Computed values

Q: What does LAK give for Mo₂ScB₆ (space group P6/mmm)?
A: The V/N is 9.2 Å^3/atom.

Q: What does DFT (PBEsol) give for Ag₂PbO₂ (silver plumbite) (space group C2/c) (+2.4% biaxial strain parallel to (010), zero out-of-plane strain)?
A: The lowest optical phonon frequency at Γ (imaginary shown as negative) is 37.10 cm⁻¹, the average high-frequency dielectric constant is 7.897 and the zero-frequency electronic refractive index (directional average) is 2.810.